## Sn<sub>2</sub>SiGe<sub>3</sub> (I-4m2, tetragonal)
DFT (PBEsol) results
V/N: 25.9 A^3/atom

## La-Sn-Bi compound LaSnBi<sub>2</sub> (C2/m, monoclinic)
r2SCAN meta-GGA results
V/N: 30.3 A^3/atom

## HfVTa2Ge2 (I4mm)
DFT (PBEsol) results
V/N: 16.9 A^3/atom

## Sr4Zn (I4/mmm)
r2SCAN+rVV10 results
V/N: 43.8 A^3/atom

## GaGe<sub>3</sub>C<sub>3</sub>N (Pm, monoclinic)
PET-OMAD-S (machine-learned potential) results
V/N: 11.8 A^3/atom

## manganese tin selenide MnSnSe<sub>4</sub> (C2/m, monoclinic)
DFT-LDA results
V/N: 22.0 A^3/atom

## Ni<sub>5</sub>SiS<sub>2</sub> (I4/mmm, tetragonal)
rev-vdW-DF2 results
V/N: 13.2 A^3/atom

## ruthenium palladium nickel germanide Ru<sub>2</sub>PdNiGe<sub>4</sub> (Pm, monoclinic)
r2SCAN meta-GGA results
V/N: 14.8 A^3/atom

## Fe2Ir2Mn2AlGa (P-4m2)
DFT-LDA results
remark: doubtful
V/N: 12.0 A^3/atom

## Sr-Y-Zn compound Sr<sub>3</sub>YZn<sub>4</sub> (P4/mmm, tetragonal)
r2SCAN+D3(BJ)-ATM results
V/N: 26.8 A^3/atom

## SnGeSi<sub>2</sub>O<sub>8</sub> (P1, triclinic)
SevenNet-0 (machine-learned potential) results
V/N: 17.2 A^3/atom

## La-Ag-Ni-Ga compound La<sub>3</sub>Ag<sub>2</sub>NiGa<sub>3</sub> (P-62m, hexagonal)
HSE06 hybrid DFT results
V/N: 22.7 A^3/atom

## NbSrNO<sub>2</sub> (I4cm, tetragonal)
HSE06 hybrid DFT results
V/N: 13.3 A^3/atom

## Sb<sub>3</sub>Te<sub>2</sub> (C2/m, monoclinic)
PET-MAD-S 1.6 (machine-learned potential) results
remark: doubtful
V/N: 31.5 A^3/atom

## BaZn2O3 (Immm)
HSE06 hybrid DFT results
V/N: 13.4 A^3/atom

## platinum nickel silicide PtNiSi<sub>2</sub> (P2<sub>1</sub>/m, monoclinic)
OFR2 results
V/N: 13.5 A^3/atom

## calcium palladium zinc germanide CaPdZn<sub>2</sub>Ge (Imm2, orthorhombic)
r2SCAN meta-GGA results
V/N: 18.6 A^3/atom

## cobalt palladium selenide CoPd<sub>3</sub>Se<sub>6</sub> (R-3, rhombohedral)
PET-OMat-S (machine-learned potential) results
V/N: 20.1 A^3/atom

## SrHfO3 (Cmcm)
r2SCAN meta-GGA results
remark: doubtful: two programs disagree under PBEsol
V/N: 20.9 A^3/atom

## Pd3NiS4 (P42/m)
r2SCAN meta-GGA results
V/N: 16.7 A^3/atom

## ZnAgPS<sub>3</sub>O (P1, triclinic)
r2SCAN meta-GGA results
V/N: 20.3 A^3/atom

## Hf-Pd-Al compound Hf<sub>3</sub>Pd<sub>2</sub>Al<sub>3</sub> (P-62m, hexagonal)
HSE12s results
V/N: 18.4 A^3/atom

## In<sub>2</sub>B<sub>4</sub>SbAs<sub>5</sub> (Cm, monoclinic)
PET-OMAD-S (machine-learned potential) results
V/N: 18.7 A^3/atom

## ZrTi3Ni8 (Immm)
DFT (PBEsol) results
V/N: 12.5 A^3/atom